Calculated properties

Formula	Space group	Case	experimental value	Method	Remark	Result
AgAuPdSn	P3m1	(11$\bar{2}$0) slab, thickness t = 9.2 Å	-	r²SCAN	-	average distance from each atom to its closest neighbor 2.663 angstrom; film thickness measured between the outermost atomic centers 8.793 angstrom; smallest interatomic separation 2.550 angstrom
Mg2ScZn	I4/mmm	Ta substituting for Sc, 1 in 10	-	PET-OMAD-S (machine-learned potential)	-	substitutional energy 1.68 eV
LiFeSi2O6	C2/c	(001) surface, 9.9 Å film	-	r2SCAN+rVV10	not the ground state	largest local magnetic moment (spin contribution) 3.957 Bohr magnetons
UIr3B2	P6/mmm	-	-	PBEsol	-	DOS near E$_{F}$ (about ±0.4 eV) 1.101 states/eV per atom; spin polarization near the Fermi level 64.47 %; largest local magnetic moment (spin contribution) 1.863 Bohr magnetons
K$_{2}$CuNbS$_{4}$	Fddd	(100) slab, thickness t = 4.1 Å	-	r²SCAN	-	surface energy γ 1.09 J/m²
RbScTl2I6	R3	Mg substituting for Tl (site 1 of 2), 1 in 6	-	r²SCAN	-	mean distance between the dopant and its 6 nearest neighbours 3.025 angstrom; ΔV/V (per-atom volumes) -5.466 %
orthorhombic perovskite LaMnO$_{3}$	-	Ni on the Mn site, 1/8 substitution	-	r²SCAN	-	total magnetization of the cell 29 Bohr magnetons; largest local magnetic moment (spin contribution) 3.715 Bohr magnetons
Sc$_{2}$In$_{3}$GaN$_{6}$	P3m1	-	-	LDA	-	theoretical maximum gap around the Fermi energy 1.294 eV; theoretical energy gap between occupied and unoccupied states 1.294 eV
ScPt$_{3}$Al$_{2}$	P6$_{3}$/mmc	neutral Pt antisite on the Sc site, vs. pure elements, 48 atoms/cell	-	LDA	doubtful: it includes the strain energy of another functional's geometry	E$_{f}$ 3.36 eV
FeVO$_{4}$	I$\bar{4}$m2	neutral Fe antisite on the vanadium site, 24-atom supercell	undoped FeVO4 (phase I, P-1): band gap = 2.1 eV	HSE06	doubtful	theoretical maximum gap around the Fermi energy 2.090 eV
ScPdSi	P31m	neutral Pd vacancy, 27-atom supercell	-	HSE06	-	DOS near E$_{F}$ (about ±0.4 eV) 0.403 states/eV per atom
Mn5FeNi4	P4/m	neutral Fe-on-Mn antisite (8-fold site), 30-atom cell	-	r2SCAN+rVV10	-	total magnetization of the cell 73.45 Bohr magnetons; largest local magnetic moment (spin contribution) 3.788 Bohr magnetons